DFT results

[HSE06-D3(BJ)//r2SCAN+rVV10 with a ωB97M-V cluster correction] SiO₂(101) surface in the α-cristobalite phase with a silanol number of 4.9 OH/nm² (single silanols), etch step (*O)3ZrF + H2O(g) → (*O)2ZrF(OH)···*OH (H2O adding across the Zr-O back bond; Zr in place of the reacting Si atom), 1.63 nm² slab model (remark: r2SCAN+rVV10 missed its lab check on barriers): activation barrier (from the adsorbed state) = 0.93 eV, transition-state energy (relative to the separated reactants) = -0.14 eV, reverse barrier = 0.20 eV
[HSE06-D3(BJ)//r2SCAN+rVV10] β-Si₃N₄(0001) surface terminated with 6.0 OH nm⁻² and 6.0 NH nm⁻², reaction O-H* + HfCp2Cl2 → O-Hf(C5H5)Cl2* + CpH (HfCp2Cl2 = dichlorobis(cyclopentadienyl)hafnium), slab cell with a surface area of 1.50 nm² (remark: r2SCAN+rVV10 missed its lab check on barriers; the slab has a lower form): activation barrier (from the adsorbed state) = 1.71 eV, transition-state energy (relative to the separated reactants) = 0.83 eV
[HSE06-D3(BJ)//r2SCAN+rVV10 with a ωB97M-V cluster correction] otherwise H-terminated Si(001)-(2×1), reaction Si3H8(g) → SiH(SiH3)2* + H* (dissociative adsorption) at the two atoms of one dimer (bare Si and bare Si), lateral cell area of 2.36 nm² (remark: r2SCAN+rVV10 missed its lab check on barriers): activation barrier (from the adsorbed state) = 0.41 eV, transition-state energy (relative to the separated reactants) = -0.36 eV, reverse barrier = 2.46 eV, overall barrier (largest rise from any state to a later one) = 0.41 eV
[rev-vdW-DF2//r2SCAN+rVV10] otherwise clean Si(001)-2×1 with rebonded SB steps, reaction CH3* + H* → CH4(g) (recombinative desorption) at the two atoms of the upper terrace's last dimer (Ge-CH3 and Ge-H), 4.73 nm² cell (remark: r2SCAN+rVV10 missed its lab check on barriers; a higher saddle may lie on the way; other bonds change too; the steps were kept buckled, though a level form with spins is lower in some methods; the surface rearranged as it relaxed): activation barrier = 1.98 eV